Computed values

We ran AM05 on a (11-20)-oriented surface of trigonal SnCdPbTe3 [#156] (slab thickness = 6.6 Å) (remark: doubtful: the cell's symmetry or starting geometry may have kept it from a lower structure) and found that its EA is 4.12 eV.